Co3Ta2MgSb3 (P3m1) was studied in DFT (PBE), where its net magnetization equals 0.00 μB/atom. Within r²SCAN+rVV10, TlNi2Ge2 (I4/mmm) is found to have a net magnetization of 0.00 μB/atom. Within DFT (r2SCAN), SnNiNa (P4/nmm) is found to have a net magnetization of 0.00 μB/atom. RhLi2As (P4/nmm) was studied in DFT (r2SCAN) (remark: the magnetic order is undecided), where its net magnetization equals 0.00 μB/atom. Sb2S3 (P21) was studied in r²SCAN+rVV10, where its net magnetization equals 0.00 μB/atom. Within DFT (PBE), PtErGe (Pnma) (remark: 4f moments left out) is found to have a net magnetization of 0.00 μB/atom. VCrLiCl6 (P-31c) was studied in DFT (PBE), where its net magnetization equals 0.67 μB/atom. Within r²SCAN+rVV10, CaTe (Pm-3m) is found to have a net magnetization of 0.00 μB/atom.